Computed values

| crystal | symmetry | system | method | remark | result |
|---|---|---|---|---|---|
| Al2SeS | P-6m2, #187 | +1.5% biaxial strain parallel to (0001) | PBE+D3(BJ) | - | strain normal to the (0001) plane -0.821 % |
| Ti2ZrHfGe4Si4 | C222, #21 | +1.5% [010] uniaxial strain | PBEsol | - | volume 16 Å³ per atom |
| WO3 | P4/nmm, #129 | -1.5% biaxial strain parallel to (110) | MACE-MPA-0 (machine-learned potential) | without LO-TO splitting | top optical phonon 1016 cm⁻¹ |
| SnAs | Fm-3m, #225 | lattice parameters set to SnP values | vdW-DF-C09 | - | density of states within about 0.2 eV of the Fermi level 0.278 states/eV per atom; mean Fermi velocity 16.24 10⁵ m/s |